Calculated properties

formula  symmetry  case  functional  remark  result  observed
RuWO₅  Pmma, #51  (100) surface, 5.8 Å slab  rev-vdW-DF2  -  electronic density of states near the Fermi level (within about 0.2 eV) 0.635 states/eV per atom  -
wurtzite-derived BeSiN₂  -  silicon-site niobium, 1 out of 8  SOGGA  -  substitution energy 3.65 eV  -
Ti₃Ta₃Si₄  C2, #5  neutral titanium-on-tantalum antisite defect (6-fold site), supercell of 30 atoms  r2SCAN  -  mean radial displacement of the defect's first coordination shell (positive outward) -0.026 angstrom; greatest distance moved by any host atom 0.035 angstrom  -
YScIn₂N₄  P4mm, #99  -  HSE06  -  V/N 12.8 Å3/atom  -
TiS₃  P2₁/m, #11  titanium-site gallium, 1 out of 8  r²SCAN+D3(BJ)-ATM  -  net spin magnetic moment per cell 1 μB; maximum spin magnetic moment on a single atom 0.127 μB  -
Ba₄Cu₃O₆Se  Im3̄m, #229  neutral interstitial oxygen, 28 atoms per supercell, pure elements as reference  r²SCAN+D3(BJ)-ATM  -  defect formation enthalpy ΔHf -0.78 eV  -
Pt7Ag5  P2/m  -  PBEsol  -  electronic density of states near the Fermi level (within about 0.4 eV) 0.863 states/eV per atom  -
IrRh₃  Pm3̄m, #221  rhodium-site cobalt, 1 out of 24  PBEsol  -  substitution energy 0.20 eV  -
Hf₂Sn₃Se₁₀  C2/m, #12  atomically thin sheet, 1L  r²SCAN+D3(BJ)  -  E_vac − E_VBM 6.19 eV  -
Sc₄IrCuAuIn  P2/m, #10  -  r2SCAN  -  electronic density of states near the Fermi level (within about 0.4 eV) 0.575 states/eV per atom; E_mix (ref. Sc₄IrCu₂In and Sc₄IrAu₂In, both R3̄m) 0.610 meV/atom  -
AsSeCl  C2/m  neutral As-on-Se antisite, 36-atom cell  rVV10  -  mean radial displacement of the defect's first coordination shell (positive outward) -0.106 angstrom; greatest distance moved by any host atom 0.175 angstrom  -
Hf₂Cr₃Al  R3̄m, #166  aluminum-site zinc, 1 out of 4  SOGGA  -  substitution energy 0.58 eV  -
Ti₃WCo₂  P4/mmm, #123  (101) surface, 11.5 Å slab  PBEsol  -  work function 4.14 eV  -
Cs₂SeF₄Cl₂  I4/m, #87  chlorine-site sulfur, 1 out of 8  PBEsol  -  unit-cell edge length a 7.226 angstrom; cell parameter along the c axis 9.802 angstrom; average distance from the dopant site to its nearest neighbor 2.138 angstrom; relative change in volume per atom 0.030 %  -
Sc2V2O7  C2/m  -  HSE06  doubtful: the cells may differ in a second way, such as a distortion that only some of them made, so their differences needn't come from the stated change  calculated bandgap 1.29 eV  -
RbIn₄  I4/mmm, #139  -  r2SCAN  -  unit-cell edge length a 4.928 angstrom; cell parameter along the c axis 12.75 angstrom  -
Sc₇Ga₃N₂  Cmmm, #65  neutral nitrogen vacancy, 24 atoms per supercell, pure elements as reference  HSE06  doubtful: it includes the strain energy of another functional's geometry  defect formation enthalpy ΔHf 5.02 eV  -
Au₃Mg₄  Fmmm, #69  -  SCAN+rVV10  -  electronic density of states near the Fermi level (within about 0.4 eV) 0.299 states/eV per atom  -
Bi₃SbSe₂Te₄  Pm, #6  -  PET-OMAD-S+D3(BJ) (machine-learned potential)  -  ΔHf -0.27 eV/atom  -
Ni3Ge  -  (100) film, about 9 Å thick, with Ru for the outermost Ni  r2SCAN  -  electronic density of states near the Fermi level (within about 0.2 eV) 1.090 states/eV per atom  -
CuP₄  P2₁/c, #14  (010) surface, 4.8 Å slab  HSE06  -  electronic density of states near the Fermi level (within about 0.2 eV) 0.293 states/eV per atom  -
GaAl₄AsSb₄  R3m, #160  -  OFR2  -  calculated ε(lowest unoccupied) − ε(highest occupied) 0.000 eV  -
MoBr₄  C2/m, #12  -  r²SCAN+rVV10  -  net magnetization 0.20 μ_B/atom  -
W₂MoS₅Te  P3m1, #156  -  HSE06+D3(BJ)  -  calculated largest gap near EF 0.685 eV; calculated ε(lowest unoccupied) − ε(highest occupied) 0.685 eV  -
Cu4Al3  R3m  (11-20) surface, 5.4 Å film  HISS  -  calculated bandgap 0.00 eV  bulk Cu4Al3 (monoclinic): band gap = 0 eV (metallic, no gap)
Ga8PAs7  P2  -  HISS  -  calculated largest gap near EF 1.902 eV; calculated ε(lowest unoccupied) − ε(highest occupied) 1.902 eV  -
CrN  I4/m, #87  (110) surface, 15.9 Å slab  SOGGA  -  work function 4.77 eV  -
Hf₂TiNbN₄  R3m, #160  (112̄0) surface, 7.8 Å slab  HISS  -  electronic density of states near the Fermi level (within about 0.2 eV) 0.318 states/eV per atom  -
Zr₃SnO₈  Immm, #71  -  r2SCAN  -  CBM effective mass 0.67 m_e  -
Ag2Cu5Al5  P3m1  -  LDA  -  electronic density of states near the Fermi level (within about 0.4 eV) 0.318 states/eV per atom  -
MgMnZn₄Se₆  P6̄, #174  -  HSE06  -  maximum spin magnetic moment on a single atom 4.486 μB  -
Cu₂In₂Sb  C2/m, #12  (010) surface, 11.5 Å slab  LDA  -  work function 4.63 eV  -